{"compound": "orthorhombic AgLuBaS2Te", "space_group": "#63", "method": "PBEsol", "V/N [A^3/atom]": 27}
{"compound": "monoclinic PbPd6Sb", "space_group": "#12", "system": "C2/m ordering", "method": "r2SCAN", "crystal density [g/cm³]": 12.08, "mean distance to the closest neighbouring atom [Å]": 2.828, "unit-cell parameter a [Å]": 11.45, "b lattice parameter [Å]": 8.102, "unit-cell parameter c [Å]": 9.060, "angle β between the conventional lattice vectors a and c [degrees]": 108.4}